Q: What does DFT-r2SCAN give for Cu3TaSe2S2 in Cmm2, no. 35?
A: The frequency of the strongest IR mode is 405 cm⁻¹, the I_IR of the strongest band is 144 km/mol, the sum of infrared (IR) band intensities is 323 km/mol and the maximum polar LO phonon wavenumber is 415 cm⁻¹.

Task: estimate the r2SCAN+U and HSE06 result for Rb2NaCrF6 in Fm-3m.
Answer: frequency of the strongest IR mode 514 cm⁻¹, I_IR of the strongest band 1251 km/mol, sum of infrared (IR) band intensities 1927 km/mol and maximum polar LO phonon wavenumber 583 cm⁻¹

Q: What does DFT-r2SCAN give for Ag2TeS3 in Cc, no. 9?
A: The frequency of the strongest IR mode is 304 cm⁻¹, the I_IR of the strongest band is 301 km/mol, the sum of infrared (IR) band intensities is 1263 km/mol and the maximum polar LO phonon wavenumber is 367 cm⁻¹.

Task: estimate the r2SCAN+U and HSE06 result for ZrWO4 in I41/amd, no. 141.
Answer: frequency of the strongest IR mode 326 cm⁻¹, I_IR of the strongest band 4002 km/mol, sum of infrared (IR) band intensities 6462 km/mol and maximum polar LO phonon wavenumber 650 cm⁻¹